Computed values

orthorhombic TiF2Br2 (Cmmm, orthorhombic), -1% (010) biaxial strain by PBE+D3(BJ) => strain energy 3.101 meV per atom, mean in-plane stress (negative in compression) -1.616 GPa
Pb2SnTiO6 (R3m), -1% biaxial strain in the (0001) plane by PET-OMAD-S (machine-learned potential) => strain energy 2.284 meV per atom, mean in-plane stress (negative in compression) -2.894 GPa
HfZr2TiO8 (P2/m), +1% biaxial strain in the (001) plane by PET-OMat-S (machine-learned potential) => strain energy 2.235 meV per atom, mean in-plane stress (negative in compression) 2.885 GPa
tetragonal Ti2TaNbRu4 (P4/mmm, tetragonal), +2% axial strain along [110] at fixed cross-section by PET-OMAD-S (machine-learned potential) => strain energy 5.248 meV per atom, uniaxial tensile stress (negative in compression) 5.591 GPa
orthorhombic InAlPSb (Pmm2, orthorhombic), [100] axis strained uniaxially by +0.75% by PBEsol => strain energy 0.392 meV per atom, uniaxial tensile stress (negative in compression) 0.618 GPa
monoclinic CrMoB8 (C2/m, monoclinic), +2% (010) biaxial strain by PET-OMat-S (machine-learned potential) => strain energy 13.86 meV per atom, mean in-plane stress (negative in compression) 13.36 GPa
monoclinic SnGeBi4Te8 (C2/m, monoclinic), -0.75% (001) biaxial strain by MACE-MPA-0 (machine-learned potential) => strain energy 0.516 meV per atom, mean in-plane stress (negative in compression) -0.338 GPa
tetragonal Sr2GaTaO6 (I4/m, tetragonal), [001] axis strained uniaxially by -2% by PBE => strain energy 3.147 meV per atom, uniaxial tensile stress (negative in compression) -4.163 GPa
hexagonal Ge3Si3N8 (P-6, hexagonal), [0001] axis strained uniaxially by +2% by PET-OMat-S (machine-learned potential) => strain energy 5.757 meV per atom, uniaxial tensile stress (negative in compression) 7.887 GPa
fluorite-type CoSi2 (Fm-3m, cubic), +2.4% axial strain along [111] at fixed cross-section by CHGNet 0.3.0 (machine-learned potential) => strain energy 4.433 meV per atom, uniaxial tensile stress (negative in compression) 5.320 GPa
zinc-blende CdS (F-43m, cubic), +1.5% (111) biaxial strain by PBE => strain energy 3.401 meV per atom, mean in-plane stress (negative in compression) 1.379 GPa
monoclinic CuGaW2O8 (P2, monoclinic), +1.5% (001) biaxial strain by PBEsol => strain energy 3.711 meV per atom, mean in-plane stress (negative in compression) 3.612 GPa
orthorhombic Na2TeO3 (Pma2, orthorhombic), +1.5% axial strain along [100] at fixed cross-section by PBE (remark: doubtful: it includes the strain energy of another functional's geometry) => strain energy -1.707 meV per atom
monoclinic La4Y2O9 (C2/m, monoclinic), +0.8% (001) biaxial strain by LDA => strain energy 0.708 meV per atom, mean in-plane stress (negative in compression) 0.944 GPa
hexagonal Ba3BPO7 (P63mc, hexagonal), [0001] axis strained uniaxially by -0.75% by r²SCAN => strain energy 0.419 meV per atom, uniaxial tensile stress (negative in compression) -0.874 GPa
orthorhombic AlB7N8 (Cmm2, orthorhombic), [001] axis strained uniaxially by -1% by PET-OMat-S+D3(BJ) (machine-learned potential) => strain energy 2.055 meV per atom, uniaxial tensile stress (negative in compression) -6.974 GPa
orthorhombic Ti2N2O (Cmc21, orthorhombic), -1% (100) biaxial strain by PBEsol => strain energy 1.339 meV per atom, mean in-plane stress (negative in compression) -1.134 GPa
monoclinic SnCSi2O8 (C2, monoclinic), -1.5% (001) biaxial strain by MACE-MPA-0 (machine-learned potential) => strain energy 0.895 meV per atom, mean in-plane stress (negative in compression) -0.767 GPa
orthorhombic Ga3PAs2 (Imm2, orthorhombic), +3.38% [010]/[100] shear strain by PBE+D3 => strain energy 2.421 meV per atom, shear stress τ 1.017 GPa
V3CrO8 (Cmmm), +1% biaxial strain in the (001) plane by revPBE (remark: doubtful: it includes the strain energy of another functional's geometry) => strain energy -4.573 meV per atom
PNbS4 (I-4), +1% biaxial strain in the (001) plane by r²SCAN => strain energy 0.188 meV per atom, mean in-plane stress (negative in compression) 0.116 GPa
orthorhombic TaNbB2 (Amm2, orthorhombic), [100] axis strained uniaxially by +2% by PET-MAD-S 1.6 (machine-learned potential) => strain energy 6.018 meV per atom, uniaxial tensile stress (negative in compression) 8.405 GPa
tetragonal BaTiO3, +2.4% (110) biaxial strain by r²SCAN => strain energy 12.02 meV per atom, mean in-plane stress (negative in compression) 5.907 GPa
monoclinic Si8C7Ge (Pm, monoclinic), +2.4% axial strain along [001] at fixed cross-section by PET-OMAD-S (machine-learned potential) => strain energy 8.295 meV per atom, uniaxial tensile stress (negative in compression) 9.368 GPa